With r²SCAN, we obtain for BeCd2HgS4 (space group I-42m, tetragonal) a calculated band gap of 1.59 eV. With r2SCAN+D3(BJ), we obtain for HfZr2STe5 (space group Cm, monoclinic) (-1% biaxial strain in the (001) plane) a calculated band gap of 0.00 eV. Calculations on AlTa2W8 (space group C2/m) with HSE06 yield a calculated band gap of 0.00 eV. With optB88-vdW, we obtain for CaScSb2 (space group I4/mmm) a calculated band gap of 0.00 eV. Calculations on LaAlO (space group P4/nmm, tetragonal) (+2% biaxial strain in the (001) plane, other dimensions held) with HSE06 yield a calculated band gap of 0.00 eV. With HSE06+D3, we obtain for C3H3BrN2O3 (space group P2_1/m, monoclinic) a calculated band gap of 4.31 eV. With HSE06, we obtain for 2H-BaNiO3 (space group P63/mmc) (-1% biaxial strain in the (0001) plane) a calculated band gap of 3.23 eV. Calculations on A15 V3Au (space group Pm-3n) with HSE12 yield a calculated band gap of 0.00 eV. Experimentally, V3Au (Pm-3n) has a band gap of 0 eV (A15, a metal, no gap). With HSE06, we obtain for Ta3Sb4 (space group I4/mmm, tetragonal) (on the lattice of Zr3Sb4) a calculated band gap of 0.00 eV. Calculations on Hg3Cu7 (space group C2/m) with LDA yield a calculated band gap of 0.00 eV. With MS2, we obtain for Ta6GaSi (space group P-6m2) a calculated band gap of 0.00 eV. With HSE06, we obtain for D019 WIr3 a calculated band gap of 0.00 eV.